Computed values

* alpha-ScO(OH) (No. 62): DFT-r2SCAN static permittivity εs in the screened Coulomb potential of a point charge 11.7
* cubic Na3SbS4: DFT-r2SCAN static permittivity εs in the screened Coulomb potential of a point charge 14.6